DFT results

substrate-free Hf0.5Zr0.5O2 film 6 cation layers thick, cut parallel to the (100) plane of the non-polar Pbcn crystal, indices defined for lattice constants 4.9, 5.7, 5.2 Å, hafnium and zirconium occupying alternate planes, double-sided adsorption with 1 HF per side in a 30 Å² cell by r2SCAN+rVV10 (remark: not checked against measurements; sensitive to the arrangement of H) => magnitude of the vacuum potential step across the slab 0.01 eV